{"compound": "Pd3Tl", "space_group": "P63/mmc", "method": "r2SCAN", "elastic shear modulus [GPa]": 36, "Young modulus [GPa]": 100}
{"compound": "Mg3B4", "space_group": "R-3m", "method": "r2SCAN", "elastic shear modulus [GPa]": 79, "Young modulus [GPa]": 192}
{"compound": "monoclinic K2PbSnI2Cl4(112) slab", "space_group": "#14", "method": "r2SCAN+rVV10", "γ_surf [J/m²]": 0.22}
{"compound": "tetragonal BaB2C2(201) slab", "space_group": "#127", "method": "r2SCAN", "E_vac − E_VBM [eV]": 3.11}